Computed values

When a (102) slab of HfP₂ (hafnium diphosphide) [Pnma] is calculated with r²SCAN, the surface energy is 1.31 J m⁻².